the gas-phase insertion reaction of SiF2 with WOCl4 giving WO(SiClF2)Cl3 was studied in collision theory for hard spheres 5 Å across (remark: not checked against measurements; no saddle was found, and the real rate may be far lower; may be far slower at low pressure), where its upper limit to log₁₀ k at 100 °C (high-pressure limit, k in cm³ molecule⁻¹ s⁻¹) equals -9.5, its upper limit to log₁₀ k at 200 °C (high-pressure limit, k in cm³ molecule⁻¹ s⁻¹) equals -9.5, its upper limit to log₁₀ k at 300 °C (high-pressure limit, k in cm³ molecule⁻¹ s⁻¹) equals -9.4 and its upper limit to log₁₀ k at 400 °C (high-pressure limit, k in cm³ molecule⁻¹ s⁻¹) equals -9.4.
Within collision-limit rate theory on PW6B95-D3(BJ)//ωB97X-D3(BJ), the metathesis reaction ScBr3 + BH3 → ScHBr2 + BH2Br in the gas phase (remark: not checked against measurements; no saddle was found, and the real rate may be far lower; the pair may be trapped as a complex) is found to have an upper limit to log₁₀ k at 100 °C (high-pressure limit, k in cm³ molecule⁻¹ s⁻¹) of -26.5, an upper limit to log₁₀ k at 200 °C (high-pressure limit, k in cm³ molecule⁻¹ s⁻¹) of -22.5, an upper limit to log₁₀ k at 300 °C (high-pressure limit, k in cm³ molecule⁻¹ s⁻¹) of -19.8 and an upper limit to log₁₀ k at 400 °C (high-pressure limit, k in cm³ molecule⁻¹ s⁻¹) of -17.9.
Within collision-limit rate theory on CCSD(T)//ωB97X-D3(BJ), the formation of BCl2 and HCl from BCl3 and a free H atom via gas-phase abstraction (remark: this method's rates of abstraction were about tenfold off measurements; no saddle was found, and the real rate may be far lower) is found to have an upper limit to log₁₀ k at 100 °C (high-pressure limit, k in cm³ molecule⁻¹ s⁻¹) of -15.2, an upper limit to log₁₀ k at 200 °C (high-pressure limit, k in cm³ molecule⁻¹ s⁻¹) of -13.4, an upper limit to log₁₀ k at 300 °C (high-pressure limit, k in cm³ molecule⁻¹ s⁻¹) of -12.2 and an upper limit to log₁₀ k at 400 °C (high-pressure limit, k in cm³ molecule⁻¹ s⁻¹) of -11.4.
the gas-phase ligand exchange MoO2F2 + Al(CH3)2Cl → MoO2ClF + Al(CH3)2F was studied in collision-limit rate theory on r2SCAN-D4//ωB97X-D3(BJ) (remark: not checked against measurements; no saddle was found, and the real rate may be far lower), where its upper limit to log₁₀ k at 100 °C (high-pressure limit, k in cm³ molecule⁻¹ s⁻¹) equals -9.5, its upper limit to log₁₀ k at 200 °C (high-pressure limit, k in cm³ molecule⁻¹ s⁻¹) equals -9.5, its upper limit to log₁₀ k at 300 °C (high-pressure limit, k in cm³ molecule⁻¹ s⁻¹) equals -9.5 and its upper limit to log₁₀ k at 400 °C (high-pressure limit, k in cm³ molecule⁻¹ s⁻¹) equals -9.4.
Within collision-limit rate theory on r2SCAN-D4//ωB97X-D3(BJ), the metathesis reaction NiCl2 + AlH3 → NiHCl + AlH2Cl in the gas phase (remark: not checked against measurements; no saddle was found, and the real rate may be far lower; the pair may be trapped as a complex) is found to have an upper limit to log₁₀ k at 100 °C (high-pressure limit, k in cm³ molecule⁻¹ s⁻¹) of -9.4, an upper limit to log₁₀ k at 200 °C (high-pressure limit, k in cm³ molecule⁻¹ s⁻¹) of -9.3, an upper limit to log₁₀ k at 300 °C (high-pressure limit, k in cm³ molecule⁻¹ s⁻¹) of -9.3 and an upper limit to log₁₀ k at 400 °C (high-pressure limit, k in cm³ molecule⁻¹ s⁻¹) of -9.2.
the gas-phase ligand exchange Al(CH3)2Cl + Zn(C2H5)2 → Al(C2H5)(CH3)2 + Zn(C2H5)Cl was studied in collision-limit rate theory on r2SCAN-D4//ωB97X-D3(BJ) (remark: not checked against measurements; no saddle was found, and the real rate may be far lower), where its upper limit to log₁₀ k at 100 °C (high-pressure limit, k in cm³ molecule⁻¹ s⁻¹) equals -11.4, its upper limit to log₁₀ k at 200 °C (high-pressure limit, k in cm³ molecule⁻¹ s⁻¹) equals -11.0, its upper limit to log₁₀ k at 300 °C (high-pressure limit, k in cm³ molecule⁻¹ s⁻¹) equals -10.7 and its upper limit to log₁₀ k at 400 °C (high-pressure limit, k in cm³ molecule⁻¹ s⁻¹) equals -10.5.
Within collision-limit rate theory on PBE0-D3(BJ)//ωB97X-D3(BJ), the gas-phase ligand exchange Ti(N(CH3)2)4 + AlH3 → TiH(N(CH3)2)3 + AlH2(N(CH3)2) (remark: not checked against measurements; no saddle was found, and the real rate may be far lower; the pair may be trapped as a complex) is found to have an upper limit to log₁₀ k at 100 °C (high-pressure limit, k in cm³ molecule⁻¹ s⁻¹) of -9.5, an upper limit to log₁₀ k at 200 °C (high-pressure limit, k in cm³ molecule⁻¹ s⁻¹) of -9.4, an upper limit to log₁₀ k at 300 °C (high-pressure limit, k in cm³ molecule⁻¹ s⁻¹) of -9.3 and an upper limit to log₁₀ k at 400 °C (high-pressure limit, k in cm³ molecule⁻¹ s⁻¹) of -9.3.
the gas-phase protolysis Al(CH3CH(CH3)O)(CH3)2 + N2H4 → Al(NH2NH)(CH3)2 + CH3CH(CH3)OH was studied in collision-limit rate theory on CCSD(T)//ωB97X-D3(BJ) (remark: the same calculation in ωB97M-V missed its lab check on rates; no saddle was found, and the real rate may be far lower), where its upper limit to log₁₀ k at 100 °C (high-pressure limit, k in cm³ molecule⁻¹ s⁻¹) equals -15.6, its upper limit to log₁₀ k at 200 °C (high-pressure limit, k in cm³ molecule⁻¹ s⁻¹) equals -14.1, its upper limit to log₁₀ k at 300 °C (high-pressure limit, k in cm³ molecule⁻¹ s⁻¹) equals -13.1 and its upper limit to log₁₀ k at 400 °C (high-pressure limit, k in cm³ molecule⁻¹ s⁻¹) equals -12.4.
Within collision-limit rate theory on r2SCAN-D4//ωB97X-D3(BJ), AlCl3 + CH3OH → Al(CH3O)Cl2 + HCl (gas-phase protonolysis) (remark: the same calculation in ωB97M-V missed its lab check on rates; no saddle was found, and the real rate may be far lower; the pair may be trapped as a complex) is found to have an upper limit to log₁₀ k at 100 °C (high-pressure limit, k in cm³ molecule⁻¹ s⁻¹) of -11.6, an upper limit to log₁₀ k at 200 °C (high-pressure limit, k in cm³ molecule⁻¹ s⁻¹) of -11.1, an upper limit to log₁₀ k at 300 °C (high-pressure limit, k in cm³ molecule⁻¹ s⁻¹) of -10.9 and an upper limit to log₁₀ k at 400 °C (high-pressure limit, k in cm³ molecule⁻¹ s⁻¹) of -10.6.
Within collision-limit rate theory on PW6B95-D3(BJ)//ωB97X-D3(BJ), the metathesis reaction In(CH3)3 + Al(CH3)2Cl → In(CH3)2Cl + Al(CH3)3 in the gas phase (remark: not checked against measurements; no saddle was found, and the real rate may be far lower) is found to have an upper limit to log₁₀ k at 100 °C (high-pressure limit, k in cm³ molecule⁻¹ s⁻¹) of -11.3, an upper limit to log₁₀ k at 200 °C (high-pressure limit, k in cm³ molecule⁻¹ s⁻¹) of -11.0, an upper limit to log₁₀ k at 300 °C (high-pressure limit, k in cm³ molecule⁻¹ s⁻¹) of -10.8 and an upper limit to log₁₀ k at 400 °C (high-pressure limit, k in cm³ molecule⁻¹ s⁻¹) of -10.7.
the gas-phase reaction Hf(CH3CH2NCH3)4 + SiH3OH → Hf(CH3CH2NCH3)3(OSiH3) + CH3CH2NHCH3 (second reactant: a molecular model of a lone silanol, in its smallest model; surface modeled: silica) was studied in collision theory for hard spheres 5 Å across (remark: not checked against measurements; no saddle was found, and the real rate may be far lower), where its upper limit to log₁₀ k at 100 °C (high-pressure limit, k in cm³ molecule⁻¹ s⁻¹) equals -9.5, its upper limit to log₁₀ k at 200 °C (high-pressure limit, k in cm³ molecule⁻¹ s⁻¹) equals -9.4, its upper limit to log₁₀ k at 300 °C (high-pressure limit, k in cm³ molecule⁻¹ s⁻¹) equals -9.4 and its upper limit to log₁₀ k at 400 °C (high-pressure limit, k in cm³ molecule⁻¹ s⁻¹) equals -9.3.
the gas-phase ligand exchange Ti(N(CH3)2)2Cl2 + AlH3 → TiH(N(CH3)2)Cl2 + AlH2(N(CH3)2) was studied in collision-limit rate theory on ωB97M-V//ωB97X-D3(BJ) (remark: not checked against measurements; no saddle was found, and the real rate may be far lower; the pair may be trapped as a complex), where its upper limit to log₁₀ k at 100 °C (high-pressure limit, k in cm³ molecule⁻¹ s⁻¹) equals -11.3, its upper limit to log₁₀ k at 200 °C (high-pressure limit, k in cm³ molecule⁻¹ s⁻¹) equals -10.6, its upper limit to log₁₀ k at 300 °C (high-pressure limit, k in cm³ molecule⁻¹ s⁻¹) equals -10.1 and its upper limit to log₁₀ k at 400 °C (high-pressure limit, k in cm³ molecule⁻¹ s⁻¹) equals -9.8.